PBEsol on r2SCAN geometries run on TaC in Fm-3m, Al_C defect (remark: not checked against measurements) finished: Al impurity formation energy, referenced to bulk Al and diamond = 5.61 eV
optB86b-vdW on r2SCAN geometries run on TiSi2 in Fddd, Zn_Si defect, element-rich limits at μi = μi(pure element) or where a vacancy formation energy reaches zero, other compounds neglected (remark: not checked against measurements) finished: heat of solution of bulk zinc at the Ti-rich limit = 0.25 eV, heat of solution of bulk zinc at the Si-rich limit = 1.08 eV